First-principles data

PBE predicts that TiW in Cmmm (+3% biaxial strain in the (010) plane) has a longest center-to-vertex distance in the W coordination polyhedron of 2.829 Å and an εzz (z normal to the (010) plane) of -2.966 %.